Simulation summary

| crystal | space group | case | method | result |
|---|---|---|---|---|
| LaNiGe<sub>3</sub> | I4mm | - | PBEsol | shear modulus 54 GPa; Young's modulus 137 GPa |
| Zn<sub>2</sub>NI | Pbca | - | HSE06 | theoretical band gap 2.92 eV |
| D019 Co<sub>3</sub>Pt | - | - | r2SCAN | shear modulus 97 GPa; Young's modulus 255 GPa |
| La<sub>3</sub>RuON<sub>4</sub>(1 0 1) surface | P4/mbm | - | r²SCAN+rVV10 | ionization potential 2.08 eV |
| BaAu(1 0 1) surface | Cmcm | - | r2SCAN | work function 2.33 eV |
| HfZrCu | I4mm | spin-orbit: if heavy | Eliashberg theory (on r²SCAN's linear response, with PBEsol's spin-orbit correction) | superconducting temperature by isotropic Eliashberg theory in r2SCAN, with any correction for spin-orbit coupling 0.0 K; superconducting temperature by anisotropic Eliashberg theory in r2SCAN, with any correction for spin-orbit coupling 0.0 K; electron-phonon coupling λ in r2SCAN, with any correction for spin-orbit coupling 0.34; logarithmic mean energy of the phonons that couple in r2SCAN, with any correction for spin-orbit coupling 11.8 meV; Sommerfeld coefficient γ in r2SCAN, with any correction for spin-orbit coupling 4.51 mJ/(mol K²); product of λ and the phonons' mean square energy 73 meV² |
| Ti<sub>3</sub>B<sub>2</sub>N<sub>2</sub> | R-3m | - | r2SCAN | logarithmic mean energy of the phonons that couple in r2SCAN 39.2 meV; London penetration depth without defects in r2SCAN 46 nm; coherence length without defects in r2SCAN 3374 nm; product of λ and the phonons' mean square energy in r2SCAN 764 meV² |
| α-Ge<sub>3</sub>N<sub>4</sub> | - | - | r2SCAN | lattice thermal conductivity in its best direction at 300 K by the Boltzmann equation in r2SCAN 59.23 W/(m K) |
| Be<sub>4</sub>WO<sub>7</sub> | F-43m | temperature: 300 | Boltzmann equation in the hybrid HSE06 | mean lattice thermal conductivity in HSE06 at 300 K 40.3 W/(m K); lattice thermal conductivity in its worst direction at 300 K by the Boltzmann equation in HSE06 40.30 W/(m K); ratio of the best direction's lattice thermal conductivity to the worst's at 300 K by the Boltzmann equation in HSE06 1.00; mean width of the phonons, as a share of their frequency, at 300 K by the Boltzmann equation in HSE06 0.60 %; share of the lattice thermal conductivity that is tunnelling between modes at 300 K by the Boltzmann equation in HSE06 2.00 % |
| Sb8O8BrCl3F4 | Pm | - | r²SCAN+rVV10 | magnetic moment 0.00 μB/atom |
| K<sub>3</sub>LiCuSiAs<sub>3</sub> | P-6 | - | HSE06 | theoretical band gap 0.71 eV |
| AgCu<sub>2</sub>AsS<sub>4</sub> | I-42m | - | phonons at Γ and the response to a field (r²SCAN) | static permittivity, as AMSET was given it 14.0; polar phonon's effective energy 29 meV |
| Co2Al3 | I4/mmm | - | r²SCAN+DMFT at 600 K with a fixed double counting, paramagnetic, from the conductivity under 0.5 eV | plasma energy of the conductivity under 0.5 eV by DMFT 3.77 eV |
| NH<sub>4</sub>Na<sub>2</sub>Tl<sub>3</sub>Be<sub>2</sub>InAlF<sub>14</sub> | P1 | - | r²SCAN+rVV10 | volume 12.5 Å³/atom |
| CuCo4InSe8 | F-43m | - | r2SCAN | bulk modulus 93 GPa |
| Cr<sub>3</sub>Te<sub>5</sub> | Pm-3m | - | phonons alone in PBEsol, with the spins held in order, at 300 K | phonon-limited resistivity at 300 K 14.73 μΩ cm; phonon-limited mean free path of electrons at 300 K 13.4 nm |